Calculated properties

monoclinic (P21/c) ZrO2 with Ce on 12.5% of the cation sites (clamped to the polar phase's (001) plane at -2% biaxial strain, in its own lowest orientation, one quasi-random Zr28Ce4O64 cell) was studied in r²SCAN+rVV10 (remark: the monoclinic phase is strongly distorted), where its average transverse effective charge Z*_T of Ce equals 5.49 e, its average transverse effective charge Z*_T of Zr equals 5.39 e and its average transverse effective charge Z*_T of O equals -2.70 e.

Within r²SCAN+rVV10, m-phase HfO2 (P21/c) with a cerium content of 6.25% of all cations (clamped to the polar phase's (001) plane at +3% biaxial strain, in its own lowest orientation, one quasi-random Hf30Ce2O64 cell) is found to have an average transverse effective charge Z*_T of Ce of 5.41 e, an average transverse effective charge Z*_T of Hf of 5.16 e and an average transverse effective charge Z*_T of O of -2.59 e.

Ce-alloyed polar Pca2₁ HfO2 with Ce on 12.5% of cation sites ((111) film at +2% biaxial strain, one quasi-random Hf28Ce4O64 cell) was studied in r²SCAN+rVV10, where its average transverse effective charge Z*_T of Ce equals 5.45 e, its average transverse effective charge Z*_T of Hf equals 5.27 e and its average transverse effective charge Z*_T of O equals -2.64 e.